Computed values

[optB88-vdW//r2SCAN+rVV10] amorphous Si3N4 film surface with NH2 and NH site densities of 4.3 and 4.3 nm⁻², respectively, reaction [CH3O3S]* + HfCp(NMe2)3 → NMe2* + [CH3O3S]Hf(C5H5)(NMe2)2 (HfCp(NMe2)3 = (cyclopentadienyl)tris(dimethylamido)hafnium) at a full inhibitor layer of methanesulfonic acid (bound by MeSO3H + NH2* → CH3SO3* + NH3; 3.4 per nm²), less one molecule per cell,, 1.16 nm² supercell (remark: not checked against measurements; its edge-sharing tetrahedra may be unusually reactive; one patch of a glass that a learned potential made; the slab has a lower form): ΔE_rxn (separated reactants → adsorbed products) = -1.16 eV, reaction energy from the separated reactants to the separated products = -0.36 eV